When a LuIn3(111) slab (Pm-3m) (5.2 Å film) is calculated with DFT-r2SCAN, the work function is 3.70 eV.
When GeSiO4 (C2) is calculated with DFT-PBE (remark: doubtful), the hole mass (harmonic mean over directions) is 4.988 m_e.
When an Al3N2As(100) slab (Imm2) (9.9 Å film) is calculated with DFT-PBE, the electron affinity is 3.80 eV.
We ran DFT-PBEsol on a SiO2(110) slab (I-4) (12.5 Å film) (remark: doubtful: it includes the strain energy of another functional's geometry) and found that its surface energy is 1.69 J/m2. Experimentally, SiO2 (amorphous) has a mean surface energy of 0.26 J/m² (296 K, total surface energy, anhydrous, heat of solution).